DFT results

1. monoclinic hafnium(IV) oxide (P2₁/c), iridium interstitial defect, total magnetic moment 1 μB for q = +2 and 0 μB for q = +1: HISS (remark: such values missed their lab check) full width at half maximum of the emission band at 0 K for electron capture at charge +2 0.52 eV